Calculated properties

crystal; symmetry; theory; energy relative to the I-42d structure [meV/atom]
GeS2; P4_2/nmc; rev-vdW-DF2; 23.38
AgAlS2; P3m1; SOGGA; -0.19
ZnSnAs2; P-4m2; r²SCAN; 4.68
CuInS2; P3m1; PET-OMat-S+D3(BJ) (machine-learned potential); 67.41
AgAlSe2; P3m1; GGA-PBEsol; 46.02
orthorhombic SiS2; Ibam; RPA@r2SCAN; -4.39
AgInTe2; P-4m2; r²SCAN; 11.04